diffusion of the pair of substitutional Cu and a vacancy on N sites along the Σ3 (112)[1-10] symmetric tilt grain boundary in rock-salt TiN
functional: DFT (PBEsol)
remark: not checked against measurements; a path might leave an antisite behind
activation energy for migration along [11$\bar{1}$]: 5.08 eV
lowest-direction migration energy relative to bulk: -0.25 eV
migration barrier in the easiest direction minus the bulk's, plus the segregation energy: -4.22 eV

tetragonal IrO$_{2}$ (space group P4$_{2}$/mnm), interstitial W diffusion
functional: r2SCAN meta-GGA
remark: not checked against measurements
E$_{m}$ along [001]: 0.67 eV
3D migration barrier: 1.23 eV
formation energy of the highest transition state for W migration, referenced to bulk W: 3.12 eV
true interstitial energy above the ground-state configuration on a host lattice site: 0.14 eV
direct interstitial hopping barrier (no intermediate substitutional configuration): 0.53 eV

hexagonal Ti$_{2}$AlN (space group P6$_{3}$/mmc), Al vacancy hopping, self-diffusion
functional: PBEsol on r2SCAN geometries
remark: not checked against measurements; activation energies built on it missed their lab check
E$_{m}$ in the (001) plane: 0.76 eV

A-La$_{2}$O$_{3}$, interstitial Ga diffusion, path: the lowest for long-range travel within one plane, charge +1
functional: r2SCAN meta-GGA
remark: not checked against measurements
E$_{mig}$: 1.68 eV

Pt2Si (space group I4/mmm), Si vacancy
functional: r2SCAN meta-GGA
remark: this method missed its lab check on diffusion in compounds; a lower path may exist
migration barrier perpendicular to the c axis: 3.05 eV
Q⊥c (formation plus migration), stoichiometric crystal at 300 °C: 4.21 eV
c-axis migration barrier: 3.95 eV
c-axis diffusion activation energy Q, E$_{f}$ + E$_{m}$, stoichiometric composition at 300 °C: 5.11 eV

β-Si3N4 (space group P63/m), As migration by the interstitial mechanism, path: the lowest for long-range travel along one line, charge -1
functional: HSE06 hybrid DFT
remark: not checked against measurements
E$_{mig}$: 0.39 eV
migration volume ΔV$_{m}$ = ∂E$_{m}$/∂P: -1.6 Å3
strain derivative of the migration barrier for biaxial strain in the (001) plane (tensile positive): 53 meV/%
minimum strain derivative of the migration barrier over orientations, uniaxial stress along [100] (tensile strain positive): -49 meV/%
max. dE_m/dε over orientations (uniaxial stress ∥ [100], tensile ε > 0): 105 meV/%

cubic GaP, interstitial N diffusion, path: the lowest for long-range travel, charge 0
functional: HSE06 hybrid DFT
remark: not checked against measurements
E$_{mig}$: 1.47 eV
migration volume ΔV$_{m}$ = ∂E$_{m}$/∂P: -0.8 Å3
strain derivative of the migration barrier for biaxial strain in the (001) plane (tensile positive), minimum over orientations: -49 meV/%
strain derivative of the migration barrier for biaxial strain in the (001) plane (tensile positive), maximum over orientations: 114 meV/%
minimum strain derivative of the migration barrier over orientations, uniaxial stress along [110] (tensile strain positive): -24 meV/%
max. dE_m/dε over orientations (uniaxial stress ∥ [110], tensile ε > 0): 72 meV/%

hexagonal TaN (space group P$\bar{6}$m2), Ru diffusion via vacancies, replacing nitrogen, with a nitrogen-site vacancy as its partner
functional: r2SCAN meta-GGA
remark: not checked against measurements; activation energies built on it missed their lab check
E$_{m}$ in the (001) plane: 4.24 eV
upper bound on the 3D migration barrier: 5.21 eV
highest transition-state energy among the impurity hops, referenced to the ground-state impurity–vacancy complex: 1.88 eV

Si-I, interstitial La diffusion, path: the lowest for long-range travel, charge +3
functional: DFT (PBEsol)
remark: a change of spin could lower the barrier
E$_{mig}$: 0.89 eV

orthorhombic LuSi (space group Cmcm), interstitial Si
functional: DFT (PBEsol)
remark: the same calculation in r2SCAN missed its lab check on diffusion in compounds
energy barrier for migration in the a direction, E$_{m}$: 1.49 eV
total activation enthalpy of diffusion along [100], ΔH$_{f}$ + ΔH$_{m}$, at stoichiometry and 300 °C: 4.60 eV
activation energy for migration along [010]: 1.61 eV
total diffusion barrier along the b axis including defect formation, at stoichiometry and 300 °C: 4.72 eV
c-axis migration barrier: 1.10 eV
c-axis diffusion activation energy Q, E$_{f}$ + E$_{m}$, stoichiometric composition at 300 °C: 4.21 eV

monoclinic HfO$_{2}$, interstitial Cr diffusion, path: the lowest for long-range travel along one line, charge +3
functional: DFT (PBEsol)
remark: not checked against measurements
E$_{mig}$: 2.42 eV

hexagonal ZrB$_{2}$ (space group P6/mmm), Al diffusion via vacancies, replacing zirconium, with a zirconium-site vacancy as its partner
functional: RPBE on r2SCAN geometries
remark: not checked against measurements; activation energies built on it missed their lab check
E$_{m}$ in the (001) plane: 4.77 eV
upper bound on the 3D migration barrier: 7.91 eV
highest transition-state energy among the impurity hops, referenced to the ground-state impurity–vacancy complex: 1.00 eV